First-principles data

Formula & Symmetry & System & Theory & Remark & d$_{min}$(P–O) at the defect [Å] & Oxygen–oxygen bond distance in the defect centre [Å] \\
\hline
alpha-quartz GeO$_{2}$ & P3$_{1}$21 & vacancy–P complex ($\mathrm{V_{Ge}}$–$\mathrm{P_{Ge}}$), charge state -1, C1 symmetry & RPBE at r2SCAN's lattice & further local modes may be missing & 1.479 & 1.482 \\